crystal; space group; theory; result; observed
cubic cerium hexaboride (CeB6); Pm-3m, cubic; r2SCAN+rVV10; formation energy from the elements -0.58 eV atom⁻¹; formation enthalpy = -351.46 kJ/mol, or -0.52038 eV/atom (298 K)
monoclinic Cr5TlSe8; C2/m, monoclinic; revPBE; m_spin(Cr) 2.81 μB; -